Calculated properties

- Cr4Cd2SeS7 (No. 160): r2SCAN meta-GGA net moment 0.86 μB/atom
- ReMnF6 (No. 148): r2SCAN+U net moment 0.25 μB/atom